Calculated properties

* a-GeSe, reaction Ge-Se + HCl → Ge-Cl + H-Se of one molecule with one Ge-Se bond, at one 2.43 Å bond picked as typical, with the attacked Ge bonded to 2 Se and 1 Ge, and the leaving Se to 2 Ge at an angle of 104° to the bond, in the product: r2SCAN+rVV10 (remark: a learned potential made the glass; the attacked bond doesn't fully break) distance of the departing selenium atom from the attacked germanium atom 2.62 angstrom, interatomic distance from the attacked Ge center to the Cl of the reacting molecule 2.38 angstrom, Cl(molecule)–H(transferred) distance 2.99 angstrom, leaving Se–transferred H separation 1.49 angstrom